Calculated properties

We ran r2SCAN+rVV10 on SiPh(OMe)3 adsorbed on β-Si3N4(0001) with 6.0 NH2 and 6.0 NH per nm² (coverage 0.67 per nm², intact) (remark: not checked against measurements) and found that its electronic adsorption energy ΔE_ads, exothermic negative is -0.79 eV.
We ran HSE06-D3//r2SCAN+rVV10 on MeOH adsorbed on fluorinated bixbyite Y2O3(111), with 3.1 bridging F per nm² (not dissociated, surface concentration 0.52E14 cm-2) (remark: not checked against measurements) and found that its electronic adsorption energy ΔE_ads, exothermic negative is -1.24 eV.
When hexafluorobutadiene adsorbed on TiN(111), with a full layer of O in the places of the next N, and H on one O in three (not dissociated, surface concentration 1.08E14 cm-2) is calculated with r2SCAN+rVV10 (remark: not checked against measurements; an idealized termination; at best metastable, as a reacted form is lower in r2SCAN+rVV10), the electronic adsorption energy ΔE_ads, exothermic negative is -0.71 eV.
We ran ωB97M-V//r2SCAN+rVV10 on clean monoclinic ZrO2(-111) substrate after HF adsorption (not dissociated, surface concentration 0.75E14 cm-2) (remark: not checked against measurements; at best metastable, as a reacted form is lower in r2SCAN+rVV10) and found that its electronic adsorption energy ΔE_ads, exothermic negative is -0.33 eV.
When Cr(CO)6 on α-cristobalite SiO2(101) with 2.4 trimethylsiloxy and 2.4 OH groups per nm² (not dissociated, surface concentration 0.61E14 cm-2) is calculated with HSE06-D3//r2SCAN+rVV10 (remark: not checked against measurements; one of several forms of this termination), the electronic adsorption energy ΔE_ads, exothermic negative is -0.50 eV.
When Mo((CH3)3CN)2(N(CH3)2)2 adsorbed on Mo(110) precovered with 1.1 (CH3)3CN per nm² (1.75 nm² cell) is calculated with RPBE//rev-vdW-DF2 (remark: the same calculation in rev-vdW-DF2 missed its lab check on clean surfaces; an adsorbed state may be short-lived), the adsorbate binding energy (negative = attractive) is 0.57 eV and the change in adsorbate binding energy from the clean surface (positive = weakened, negative = strengthened) is 1.01 eV.
When the Hacac/Ru(10-11) adsorption system (Hacac: acetylacetone (enol)) is calculated with RPBE//rev-vdW-DF2 (remark: the same calculation in rev-vdW-DF2 missed its lab check), the adsorbate binding energy (negative = attractive) is -0.17 eV and the E_form (ref. CH4(g), H2O(g), H2(g)) is 5.95 eV.
When NbF5 on clean Cu(111) (not dissociated, surface concentration 1.14E14 cm-2) is calculated with vdW-DF2 (remark: the same calculation in r2SCAN+rVV10 missed its lab check; counts from the monomer, though the vapour can be largely dimers), the electronic adsorption energy ΔE_ads, exothermic negative is -0.29 eV.
When AlFI2 adsorbed on Al/Co-terminated CoAl(110) is calculated with optB88-vdW//rev-vdW-DF2 (remark: the same calculation in rev-vdW-DF2 missed its lab check; an adsorbate has partly split; some starts fell apart, so it may be short-lived), the adsorbate binding energy (negative = attractive) is -3.31 eV and the ΔE_f [Al(s), HF(g), HI(g), H2(g) reference] is -6.62 eV.
When SiBr3N(CH3)2 adsorbed on Si-terminated t-WSi2(112) is calculated with rev-vdW-DF2 (remark: this method missed its lab check), the adsorbate binding energy (negative = attractive) is -1.04 eV and the ΔE_f (references: CH4(g), NH3(g), SiH4(g), HBr(g), H2(g)) is -1.99 eV.
When SiCl3CH3 adsorbed on the Si-terminated NbSi2(10-12) surface is calculated with r2SCAN+rVV10//rev-vdW-DF2 (remark: the same calculation in rev-vdW-DF2 missed its lab check), the adsorbate binding energy (negative = attractive) is -0.43 eV and the formation energy (gas-phase reference states: CH4, SiH4, HCl, H2) is -2.92 eV.
We ran r2SCAN+rVV10 on WCl5 adsorbed on a free monolayer of h-BN (coverage 0.74 per nm², intact) (remark: not checked against measurements) and found that its electronic adsorption energy ΔE_ads, exothermic negative is -0.45 eV.
When Hf(NEtMe)4 adsorbed on amorphous HfO2 with 6.7 OH per nm² (not dissociated, surface concentration 0.42E14 cm-2) is calculated with r2SCAN+rVV10 (remark: not checked against measurements; partly dissociated, with a bond stretched by over 18%; one small patch, and a learned potential made the glass; at best metastable, as a reacted form is lower in r2SCAN+rVV10), the electronic adsorption energy ΔE_ads, exothermic negative is -1.95 eV.
We ran RPBE-D3//r2SCAN+rVV10 on Mo(CO)6 adsorption on Si(100)-2×1 with a single Cl on each atom of every dimer (not dissociated, surface concentration 0.85E14 cm-2) (remark: not checked against measurements) and found that its electronic adsorption energy ΔE_ads, exothermic negative is -0.31 eV.
When Co(iPr-amd)2 adsorbed on Si-terminated CoSi2(111) precovered with 16.1 Si per nm² (1.49 nm² cell, iPr-amd: N,N'-diisopropylacetamidinate) is calculated with rev-vdW-DF2 (remark: this method missed its lab check on clean surfaces), the adsorbate binding energy (negative = attractive) is -1.60 eV.
We ran rev-vdW-DF2 on CH3CH2CH2CH3 adsorbed on the Al-terminated RuAl(100) surface (remark: this method missed its lab check) and found that its adsorbate binding energy (negative = attractive) is -0.38 eV and its ΔE_f [CH4(g)/H2(g) reference] is 1.58 eV.